Computed values

Q: What does r2SCAN give for TiTa3B4 (#25)?
A: The crystallographic density D_x is 11.92 g cm⁻³, the formation energy with respect to competing phases is -9 meV atom⁻¹, the cohesive energy is 7.57 eV per atom and the DOS at E_F is 0.22 per eV per atom.

Q: What does r2SCAN give for A15 Ta3Sn?
A: The root mean square Fermi velocity is 2.84 10⁵ m/s.

Q: What does r2SCAN give for Ca7Bi3O2 (#65)?
A: The photon-energy span of the hyperbolic band is 0.00 eV, the C* value in CIELAB colour space is 4, the L* is 64, the redness (a*) is -2, the CIE b* is -3 and the minimum ħω_p over polarizations is 0.81 eV.

Task: estimate the r2SCAN result for Hf2ZrPb (#63).
Answer: bulk modulus B 106 GPa

Task: estimate the r2SCAN+rVV10, with independent particles result for InSb2Te4 (#166).
Answer: Im(ñ) of the film at 248 nm 1.89 and film refractive index at 248 nm 0.86

Q: What does r2SCAN give for Li4CaP2 (#166)?
A: The volume per atom is 16.6 Å³/atom.

Task: estimate the r2SCAN result for Si2BP (#17).
Answer: modulus of elasticity in shear 100 GPa and E 234 GPa

Q: What does HSE06 give for Cd4Te3S (Pmm2)?
A: The computed minimum direct band gap is 1.35 eV.

Task: estimate the r2SCAN+rVV10 result for Pr3Bi2Te (#15) (remark: 4f levels left out).
Answer: computed band gap E_g 0.00 eV

Task: estimate the r2SCAN+rVV10 result for the (001) surface of Hf2ZrN4 (#62).
Answer: ionization potential (IP) 5.37 eV

Task: estimate the G0W0@r2SCAN result for Ca3Ga3NbSi2O14 (#150).
Answer: hole complexity factor (G0W0) 2.7, maximum directional hole effective mass (G₀W₀) 11.24 mₑ, assured Fermi surface complexity factor for holes from G0W0 2.7 and assured m*_DOS,h (G₀W₀) 3.51 mₑ

Task: estimate the r2SCAN+U result for Fe3CrV4O16 (#5).
Answer: crystallographic density D_x 3.90 g cm⁻³ and formation energy with respect to competing phases 13 meV atom⁻¹

Task: estimate the r2SCAN+D4 result for Sb2Te3 (#12).
Answer: computed Kane energy at the minimum direct band gap 1.54 eV

Q: What does r2SCAN give for MoAl4 (#8)?
A: The modulus of elasticity in shear is 81 GPa and the E is 197 GPa.

Task: estimate the r2SCAN result for GaMo4Se8 (#216) (remark: the magnetic order is undecided).
Answer: max. atomic moment 0.20 μB, magnetisation μ_0M 0.04 T and ferromagnetic stabilization energy relative to the lowest competing magnetic order 1 meV per magnetic atom

Q: What does phonons alone in r2SCAN, at 300 K give for CaGaGe (#194)?
A: The electron λ_mfp (300 K, r2SCAN, any SOC correction applied) is 6.4 nm and the phonon contribution to the electrical resistivity at room temperature at the r2SCAN level, with any spin-orbit coupling (SOC) correction included is 108.60 uOhm cm.

Q: What does HSE06 give for Sb4SiTe7 (#164)?
A: The computed band gap E_g is 0.49 eV.

Q: What does r2SCAN give for Heusler HoCu2In?
A: The r2SCAN product λ⟨ω²⟩ of EPC constant and mean square phonon frequency is 55 meV² and the Allen-Dynes logarithmic average frequency ω_ln calculated with the r2SCAN functional is 10.6 meV.

Task: estimate the HSE06 result for MgMo2O6 (#14).
Answer: static dielectric constant κ 19.1

Q: What does r2SCAN give for chalcopyrite MgSnAs2 (temperature: 300, doping: 20)?
A: The peak σS² along the most favorable axis relative to σS² along the least favorable axis at equal n-type doping (300 K) is 1.0, the complexity factor N_v*K* at a hole doping level of 10²⁰ cm⁻³ and T = 300 K is 2.1 and the p-type power factor anisotropy at room temperature (best-axis peak over worst-axis value at the same doping) is 1.1.

Task: estimate the Boltzmann equation in r2SCAN+rVV10, with Hg's mass set to 112.4 result for Mg2HgTe3 (#44) (temperature: 300, mass of: Hg, mass: 112.4).
Answer: coherence fraction κ_C/(κ_P + κ_C) at room temperature from r2SCAN BTE calculations with one element's mass modified 3.28 %, Γ_4ph/Γ_total of heat-carrying phonons at room temperature (r2SCAN, BTE, mass of one element changed) 27.5 %, phonon mean free path at 50% cumulative lattice thermal conductivity at room temperature (BTE, r2SCAN, one element's mass changed) 73.2 nm, BTE-calculated LTC along the a axis at room temperature using r2SCAN with one element assigned a different mass 2.68 W/(m·K), b-axis lattice thermal conductivity at room temperature (BTE, r2SCAN) with the atomic mass of one element changed 1.94 W/(m·K) and c-axis lattice thermal conductivity at room temperature from the Boltzmann transport equation in r2SCAN with the atomic mass of one element altered 1.99 W/(m·K)

Task: estimate the r2SCAN result for the (311) surface of CuNi2O4 (#227).
Answer: E_surf 1.25 J/m²

Q: What does HSE06 with independent particles give for huntite-type GdCr3(BO3)4?
A: The Abbe number from the HSE06 band structure is 42.1, the independent-particle optical dielectric constant from the HSE06 band structure is 3.50 and the α at 193 nm based on the HSE06 electronic structure is 15.43 per μm.

Task: estimate the r2SCAN result for FeRh5Ga4 (#123).
Answer: heat of formation -0.64 eV per atom

Task: estimate the r2SCAN result for Ho3GaS6 (#36).
Answer: lattice thermal conductivity along the most conductive direction at room temperature (BTE, r2SCAN) 3.70 W/(m·K)

Task: estimate the HSE06 result for ZnScGaO4 (P4322).
Answer: computed band gap E_g 5.09 eV

Q: What does r2SCAN give for Mn2ScO6 (#162)?
A: The modulus of elasticity in shear is 80 GPa and the E is 210 GPa.

Q: What does an optimally tuned hybrid (PBE-based) give for γ-P3N5 (Imm2)?
A: The computed E_g^dir − E_g (optimally tuned hybrid) is 0.69 eV, the tuned fraction of short-range exact exchange is 24.3 % and the mean-square spread of the Wannier orbital chosen for optimal tuning is 1.24 Å².

Task: estimate the HSE06+D3 result for Bi4SiS7 (#164).
Answer: computed band gap E_g 0.81 eV

Q: What does phonons at Γ and the response to a field (r2SCAN) give for Cu2MgSiS4 (#31)?
A: The static relative permittivity supplied to AMSET is 8.0 and the effective POP energy is 46 meV.

Q: What does HSE06 give for InSI (#88) (remark: without LO-TO splitting)?
A: The maximum zone-center phonon frequency (no LO-TO splitting) is 321 cm-1.

Q: What does a photodiode's simulation (drift-diffusion, with HSE06's gap and AMSET on r2SCAN's bands) give for GeAsSe (Pnna)?
A: The photodetector bandwidth is 3.70 GHz, the η × f_3dB is 3.70 GHz, the saturation photocurrent density is 180.5 A/cm² and the QE (λ = 355 nm) is 100 %.